DFT results

Q: What does PBEsol give for a neutral vacancy on the fluorine sublattice (VF) (next to 1 Al) in artroeite (AlF3H2O2Pb) (periodic cell with 36 atoms)?
A: The net spin magnetisation per cell is 1 Bohr magnetons and the highest spin magnetic moment among all atomic sites is 0.104 Bohr magnetons.

Task: estimate the MS0 result for chlorine substituting for bromine (ClBr) in Br3FrMn (P63/mmc) (1-in-18 replacement) (remark: not the ground state).
Answer: net spin magnetisation per cell 30 Bohr magnetons and highest spin magnetic moment among all atomic sites 4.534 Bohr magnetons